Calculated properties

1. ScInNb2S4Se4 [Cm, no. 8]: optB88-vdW (remark: doubtful: it includes the strain energy of another functional's geometry) mixing enthalpy with respect to Pm InNbS2Se2 and Pm ScNbS2Se2 7.163 meV atom⁻¹